Calculated properties

Q: What does r2SCAN give for NbWTa₂S₃Te₃Se₂ (P3m1) (biaxially strained by -2% in the (0001) plane) (remark: doubtful: it includes the strain energy of another functional's geometry)?
A: The energy difference ΔE with respect to the unstrained lattice is 4.810 meV per atom.

Q: What does GFN1-xTB (tight binding) give for SnSi7Ge8 (P-4m2) (+3% shear strain between [001] and [100])?
A: The energy difference ΔE with respect to the unstrained lattice is 2.813 meV per atom and the shear stress is 1.273 GPa.